Simulation summary

compound  case  theory  remark  result
Cl atom at the [12̄10]-axis symmetric tilt grain boundary on the (202̄1) plane of hcp Ru  one solute per 0.72 nm² of boundary area  r²SCAN  only its sign was checked against measurements; the host has moments that may be an artifact  Rice-Wang strengthening energy per solute atom (positive = strengthening, negative = embrittling), solute in its most stable site on either fracture surface -5.07 eV; work of separation with solute minus that without, per area (solute at the most stable site of either fracture surface) -1.13 J m⁻²
α-cristobalite SiO₂(101) with 4.9 Q³ silanols/nm²  C atom (in C3H11AlNO3; bonded to 3 H and N; one of 3 alike) of the adsorbed product of the step O-AlH2(NMe3)* + O3 → O-AlH(NMe3)(OOOH)* (earlier: AlH3(NMe3) binds at O-H and loses H as H2), adsorbed at an areal density of 0.61/nm²  HSE06 ΔSCF on r2SCAN+rVV10 geometries  its lab check passed, but had no case like this; the product may have lower forms  C 1s BE (vs. E_vac of the adsorbate-free surface, one-point calibration to experiment) 292.30 eV